## amorphous C94H6 at 2.391 g/cm³
r2SCAN+rVV10 results
remark: a learned potential made the glass
E: 323 GPa
average CN: 3.22
mean bond distance: 1.457 Å
formation energy: 0.555 eV/atom
pressure P: 1.3 GPa

## amorphous C65Si35 at 2.791 g/cm³
r2SCAN+rVV10 results
remark: a learned potential made the glass
E: 280 GPa
mean bond distance: 1.805 Å
formation energy: 0.421 eV/atom
pressure P: -2.0 GPa

## amorphous H40C30Si20O10 at 2.384 g/cm³
r2SCAN+rVV10 results
remark: a learned potential made the glass
E: 155 GPa
mean bond distance: 1.772 Å
formation energy: -0.409 eV/atom
pressure P: 8.8 GPa

## non-crystalline C₀.₄₆N₀.₃Si₀.₁₆B₀.₀₈ (ρ = 2.898 g/cm³)
r2SCAN+rVV10 results
remark: a learned potential made the glass
E: 309 GPa
average CN: 3.29
mean bond distance: 1.577 Å
formation energy: -0.161 eV/atom
pressure P: 7.4 GPa

## non-crystalline B–C–N–H (19 at.% B, 20 at.% C, 16 at.% N and 45 at.% H, ρ = 1.889 g/cm³)
r2SCAN+rVV10 results
remark: a learned potential made the glass
E: 117 GPa
average CN: 3.46
mean bond distance: 1.492 Å
formation energy: -0.282 eV/atom
pressure P: 10 GPa

## non-crystalline N₀.₅₂B₀.₂₉Si₀.₁₉ (ρ = 3.108 g/cm³)
r2SCAN+rVV10 results
remark: a learned potential made the glass
E: 345 GPa
mean bond distance: 1.615 Å
formation energy: -0.964 eV/atom
pressure P: 5.3 GPa

## amorphous C95H5 at 2.949 g/cm³
r2SCAN+rVV10 results
remark: a learned potential made the glass
E: 608 GPa
average CN: 3.53
mean bond distance: 1.503 Å
formation energy: 0.573 eV/atom
pressure P: 12 GPa

## non-crystalline B–N–H (47 at.% B, 41 at.% N and 12 at.% H, ρ = 2.816 g/cm³)
r2SCAN+rVV10 results
remark: a learned potential made the glass
E: 420 GPa

## non-crystalline C-Si (10 at.% Si, balance C, ρ = 3.299 g/cm³)
r2SCAN+rVV10 results
remark: a learned potential made the glass
E: 645 GPa
average CN: 3.91
mean bond distance: 1.616 Å
formation energy: 0.605 eV/atom
pressure P: 13 GPa

## non-crystalline Si–C–N–H (20 at.% Si, 23 at.% C, 15 at.% N and 42 at.% H, ρ = 2.481 g/cm³)
r2SCAN+rVV10 results
remark: a learned potential made the glass
E: 176 GPa
average CN: 3.75
mean bond distance: 1.747 Å
formation energy: -0.270 eV/atom
pressure P: 13 GPa